Calculated properties

With RPBE//rev-vdW-DF2, we obtain for the reaction CC(O)O* → CO2* + C* on Cu(111) (remark: not checked against measurements) a reaction energy (each species adsorbed separately) of 0.10 eV.

Calculations on the reaction CH3C(C)O* → CH3CO* + C* on Ir(111) with rev-vdW-DF2 (remark: not checked against measurements) yield a reaction energy (each species adsorbed separately) of -0.16 eV.

With r2SCAN+rVV10//rev-vdW-DF2, we obtain for CH<sub>3</sub>CH<sub>2</sub>OH* → CH<sub>3</sub>CH<sub>2</sub>O* + H* on Rh(111) already carrying 6.0 × 10¹⁴ Cl adatoms/cm² (supercell area of 1.01 nm²) (remark: not checked against measurements; the slab's lower magnetic state isn't used) a reaction energy (each species adsorbed separately) of 0.39 eV.

With RPBE//rev-vdW-DF2, we obtain for dissociation of adsorbed SiH<sub>2</sub>OC(CH<sub>3</sub>)(CHC(CH<sub>3</sub>)(O)) into acac* and SiH<sub>2</sub>* on Ni(111) (acac: acetylacetonate) (remark: not checked against measurements) a reaction energy (each species adsorbed separately) of 0.23 eV.

Calculations on the reaction Ru(cymene)(chd)* → Ru(cymene)* + chd* on Ru(10-15) (chd: 1,3-cyclohexadiene, cymene: p-cymene) with r2SCAN+rVV10//rev-vdW-DF2 (remark: this method puts whole depositions too far uphill) yield a reaction energy (each species adsorbed separately) of -0.89 eV.

Calculations on the reaction Zn-O + H2O → Zn-OH + H-O of one molecule with one Zn-O bond in a-InGaZnO<sub>4</sub> (lowest among the bonds of this kind examined) with rev-vdW-DF2 on r2SCAN+rVV10 geometries (remark: the same calculation in r2SCAN+rVV10 missed its lab check on reaction energies; a learned potential made the glass; the search is unsure in glasses with a metal; includes a lasting rearrangement of the glass) yield a reaction energy (from the free gas and the empty glass, negative if favourable) of -0.32 eV.

With rev-vdW-DF2, we obtain for surface decomposition of CH<sub>2</sub>CHC* to CHCHC* + H* on the Si termination of NiSi<sub>2</sub>(111) (remark: not checked against measurements) a reaction energy (each species adsorbed separately) of 0.14 eV.

Calculations on splitting of chemisorbed Ni(CO) into a nickel adatom and adsorbed CO on NiSi(111) with a mixed nickel/silicon termination with r2SCAN+rVV10//rev-vdW-DF2 (remark: this method puts whole depositions too far uphill) yield a reaction energy (each species adsorbed separately) of 0.97 eV.

Calculations on the reaction PhNMe2 → C8H10N* + H* (by C-H scission; PhNMe2 = N,N-dimethylaniline) on pristine Mo(110) (surface cell area 1.12 nm²) with r2SCAN+rVV10 (remark: not checked against measurements) yield a reaction energy (from the separated reactants to the adsorbed products) of -4.28 eV.

Calculations on the surface reaction TaF<sub>5</sub>(ads) + AlH<sub>2</sub>(ads) → TaF<sub>4</sub>(ads) + AlH<sub>2</sub>F(ads) on Al-terminated Al<sub>3</sub>Ta(110) with r2SCAN+rVV10//rev-vdW-DF2 (remark: this method puts whole depositions too far uphill) yield a reaction energy (each species adsorbed separately) of -0.73 eV.

With r2SCAN+rVV10//rev-vdW-DF2, we obtain for the reaction 2 NH* → NH2* + N* on N-terminated ε-TaN(10-11) (remark: not checked against measurements) a reaction energy (each species adsorbed separately) of 0.63 eV.

Calculations on the reaction Co(Me-amd)* → Co* + Me-amd* on Al/Co-terminated CoAl(110) (Me-amd: N,N'-dimethylacetamidinate) with rev-vdW-DF2 (remark: this method puts whole depositions too far uphill; the program warned about an electronic state) yield a reaction energy (each species adsorbed separately) of -0.27 eV.